Computed values

EuLaSb (#139) / r2SCAN+rVV10 / maximum magnetic moment on an individual atom 7.16 Bohr magnetons / saturation magnetisation μ_0M_s 1.04 T / absolute value of the spin polarization at E_F 57 % / energy by which FM order is favored over the best competing order 51 meV per magnetic atom
1 µm of AlGa3As2P2, doped to 1e15 cm⁻³ / VASP (mBJ) / V_(BR) 51.5 V / electron ionization threshold energy 3.23 eV / drift velocity of electrons at the breakdown electric field 0.559 10⁷ cm/s / electric field for a hole ionisation coefficient of 10⁴ cm⁻¹ 0.532 MV/cm
In2O3: In2O3 with 3 O and 1 H added, in charge state −1, structure 5855f0 / our DFT code (PBEsol) / relative energy (starting structure = 0) -0.15 eV
CuYC (#131) / r2SCAN meta-GGA / heat of formation -0.27 eV per atom
InRh2Th2 (#127), (201) surface plane / PET-MAD, on a structure that it relaxed and DFT didn't / N adsorption energy from a machine-learned potential (structure relaxed with the same potential) -1.46 eV
K2SiF6 (KSF) (#166) / r2SCAN+U ΔSCF, scaled to measurement / predicted lowest 4f → 5d excitation energy of Eu²⁺ 3.85 eV
O in Al12Ga36N48 at +1.5% strain / HSE (32% exact exchange) with Kumagai-Oba charge correction / depth of the (+1/−1) charge-state transition level -0.269 eV / correlation energy (U) 0.609 eV
TmTlS2 (#166) / r2SCAN, with faces that a learned potential relaxed and DFT didn't / E_form of a 5 nm particle from MLFF-relaxed slabs not re-relaxed in DFT -1.628 eV per atom